Si: the Si(001) surface with 4 Cl and 2 Si added, structure 59091b / r2SCAN / energy from the start -1.97 eV